Calculations on an O atom (neighbours Ga at 1.77 Å (which has 4 O), Zn at 1.91 Å (4 O), Zn at 1.94 Å (5 O)) in InGaZnO4 (amorphous, low density, 5.53 g/cm³) (defect-free, quenched sample 2, 1 eV broadening, energy scale calibrated to ZnO's measured peak) with r2SCAN with half a core hole (remark: such values missed their lab check; a learned potential made the glass) yield a photon energy at which the O K-edge absorption cross section first reaches 0.25 Mb of 532.55 eV, an absorption-weighted mean photon energy ⟨E⟩ at the O K edge from 528 to 548 eV of 538.96 eV and an oxygen K-shell absorption peak energy Ep (only peak) of 537.4 eV.